Calculated properties

PBE+D3(BJ) predicts that trigonal HfSSe in P3̄m1, #164 (P-3m1 order with 38% unlike pairs) has an E_rel (reference: P3m1 ordering, 25% unlike pairs) of 0.275 meV/atom.
r²SCAN gives trigonal GaAlN₂ in P3m1, #156 (P3m1 order with 38% unlike pairs) (remark: doubtful: it includes the strain energy of another functional's geometry) an E_rel (reference: P3m1 ordering, 25% unlike pairs) of -0.152 meV/atom.
GGA-PBE gives HfSiC2 in P63mc (P3m1 order with 50% unlike pairs) an E_rel (reference: P3m1 ordering, 25% unlike pairs) of 60.95 meV/atom.
r²SCAN predicts that trigonal Ga₅Al₃As₈ in P3m1, #156 (P3m1 order with 12% unlike pairs) (remark: doubtful: it includes the strain energy of another functional's geometry) has an E_rel (reference: P3m1 ordering, 25% unlike pairs) of -0.588 meV/atom.